HSE06 predicts that orthorhombic Ca6SiGeO2 [Imm2] has a formation enthalpy of -1.55 eV/atom.
PBEsol predicts that monoclinic LaNbS4 [C2/c] has a wavenumber of the lowest-lying optical phonon at the Brillouin zone centre (negative if imaginary) of 66.01 cm^-1.
HSE06 gives trigonal PbBe7S5Se3 [P3m1] (remark: doubtful: the gap is so narrow that the bands may be inverted) an electron effective mass m* of 1.00 m0.
r²SCAN+rVV10 gives tetragonal Sr2CaZn [P4mm] a DOS within ~0.2 eV of EF of 0.913 states/eV per atom and an average band velocity magnitude at EF of 3.485 10⁵ m/s.
r²SCAN gives Sc5InN6 [Pmmm] a density ρ of 5.019 g/cm³, a nearest-neighbor distance averaged over all atoms of 2.250 angstrom, an a-axis length of 3.213 angstrom, a b lattice parameter of 4.539 angstrom, a length of lattice vector c of 9.610 angstrom and an average nearest-neighbor distance at the 6-coordinate In site of 2.306 angstrom.
PET-MAD-S 1.6 (machine-learned potential) gives orthorhombic Rb2AuBr [Cmcm] (cell parameters taken from Rb2AuCl) a wavenumber of the lowest-lying optical phonon at the Brillouin zone centre (negative if imaginary) of 19.76 cm^-1.
LDA gives tetragonal InSb2O4Br [P4/mmm] a hole eff. mass (directional harmonic avg.) of 0.780 m0, an isotropic shear modulus μ (Hill approximation) of 46.84 GPa, an E_VRH of 120.0 GPa, a stiffness matrix element C11 of 191.6 GPa and a stiffness matrix element C12 of 125.7 GPa.
r²SCAN predicts that rhombohedral ordered Ge0.375Si0.625 [R3m] (-1.6% uniaxial deformation along [0001]) has a total energy per atom referenced to zero strain of 3.068 meV atom⁻¹ and a tension-positive uniaxial stress of -2.926 GPa.